Computed values

Calculations on C34H24Se2 (space group C2/c, #15) with r2SCAN+D3(BJ) yield a mean bond length between the Se site and its 2 nearest neighbours of 1.898 angstrom.
Calculations on Rh5Pd4 (space group I4/mmm) with DFT-r2SCAN yield a density of 12.12 g/cm3, an average nearest-neighbor distance of 2.686 angstrom, a unit cell dimension a of 8.201 angstrom, a c-axis length of 3.829 angstrom and a mean bond length between the Pd site and its 12 nearest neighbours of 2.732 angstrom.
Calculations on LaSeBr (space group Pnma) with DFT-PBEsol yield an average volume per atom of 26.4 Å³/atom.
With PET-MAD-S 1.6 (machine-learned potential), we obtain for TaPt6Pb (space group P4/mmm, #123) a shear modulus (VRH average) of 62.22 GPa, a Hill-averaged Young's modulus of 167.1 GPa, a C11 of 274.0 GPa, a C12 of 139.6 GPa, a C13 of 130.6 GPa and a C33 of 246.1 GPa.
Calculations on Ir2AgCu3Al2 (space group R3m, #160) (-2% biaxial strain parallel to (0001)) with DFT-PBEsol yield a DOS within ~0.2 eV of EF of 0.448 states/eV per atom, an E_strain of 13.92 meV per atom and an average in-plane normal stress (+ tensile, − compressive) of -8.294 GPa.
Calculations on AgAuZnSiTe4 (space group I-4) with DFT-r2SCAN (remark: without LO-TO splitting) yield a top zone-centre optical mode of 337 cm^-1.
Calculations on CaRuC (space group P4/nmm, #129) (pressurized to 4.5 GPa) with DFT-r2SCAN yield a volume change of -7.496 %.
With WC, we obtain for SnMg2F6 (space group P-62m, #189) a calculated bandgap of 3.92 eV.
With DFT-HSE06, we obtain for Pd10SeS7 (space group P1, #1) (+1% strain applied along the [010] axis) a DOS within ~0.4 eV of EF of 0.319 states/eV per atom.
Calculations on TiSe (space group Pnma, #62) (-1.2% biaxial strain parallel to (001)) with LAK yield a DOS within ~0.2 eV of EF of 0.490 states/eV per atom.
Calculations on In3AlP3As (space group Pmm2) with DFT-HSE06 yield a calculated bandgap of 1.61 eV.
Calculations on Pd3Au2Ga2 (space group C2/m) (-1% uniaxial strain along [001]) with HSE12s (remark: doubtful: the cells may differ in a second way, such as a distortion that only some of them made, so their differences needn't come from the stated change) yield an average volume per atom of 16.1 Å³/atom.